a mean-field microkinetic model on r²SCAN+rVV10//rev-vdW-DF2 (worse than guessing on published processes) gives the thermal Cu(dmap)2/CH3CH(CH3)OH ALD process for Cu on Cu(111) (doses: 10 Pa for 2 s then 100 Pa for 10 s, with 5 s purges, dmap: 1-dimethylamino-2-propoxide) (remark: this model missed its lab check; deposition by the precursor itself is probably false at low temperatures; the precursor already loosens a ligand as it lands; the model has no sink for the precursor's carbon, so any that stays limits growth; unlimited, CVD-like growth from an endless supply of gas, with solid C favoured) a net Cu GPC at 400 °C of 120000 atoms/nm².